Simulation summary

HSE06 run on bixbyite indium sesquioxide (Ia-3), Zn substitutional on In adjacent to a Ti substitutional on In, charge +1, spin 1/2, on the In site with 6 O at a mean 2.19 Å and the In site with 6 O at a mean 2.19 Å, about C1 symmetry, nucleus: In with 6 O at 2.15 to 2.19 Å, 2.16 Å from the atom with the most spin (remark: a lower, rearranged state exists; the isotropic part lacks core polarization) finished: ¹¹⁵In HFC tensor principal value closest to zero = -115 MHz, intermediate-magnitude principal value of the ¹¹⁵In hyperfine tensor = -117 MHz, A(¹¹⁵In) principal value (largest in magnitude) = -126 MHz